{"compound": "AgInSn", "space_group": "F-43m", "method": "DFT (r2SCAN)", "remark": "doubtful", "electronic density of states near the Fermi level (within about 0.4 eV) [states/eV per atom]": 0.319}